Q: What does r²SCAN give for monoclinic La2RhSn2 [C2/m]?
A: The volume per atom is 28 Å3/atom.

Task: estimate the r2SCAN+rVV10 result for monoclinic Rb4PuO4 [C2/m].
Answer: Rb 4p orbital occupancy per atom 5.9, band center ε_4p − E_F of occupied Rb states -12.52 eV, Pu 6d orbital occupancy per atom 1.5, band center ε_6d − E_F of occupied Pu states -4.47 eV, Pu 5f orbital occupancy per atom 4.8 and band center ε_5f − E_F of occupied Pu states -2.45 eV

Q: What does r²SCAN give for BaInF5 [P212121]?
A: The volume per atom is 14 Å3/atom.

Task: estimate the r²SCAN result for triclinic Sc3MoMn8 [P1].
Answer: maximum spin moment within an atomic sphere 3.45 μ_B